Computed values

Calculations on Al atom adsorbed on the Cu(111) surface with rev-vdW-DF2 yield a shortest bond from adsorbate Al to surface Cu of 2.42 Å.